DFT results

Y4ZrN5 (I4/m)
functional: r2SCAN+rVV10
remark: 100% if the elements aren't told apart
share of the equilibrium shape on its main form of face: 66 %

Ag3AsSe4 (I-42m)
functional: DFT-HSE06
calculated band gap: 0.62 eV